When the band of the antisymmetric Si-O stretch of O bonded to two Si (one mode per cell) at the reacting site after the step O-SiMe3* + SiH2(NEt2)2 → O-SiH2(NEt2)* + SiMe3(NEt2) (earlier: SiMe3(NMe2) binds at O-H and loses NMe2 as HNMe2) on α-cristobalite SiO2(101) with 4.9 single silanols per nm² (1.6 nm² cell) is calculated with rev-vdW-DF2 (remark: the product may have lower forms), the mean length of the stretching bonds is 1.633 Å.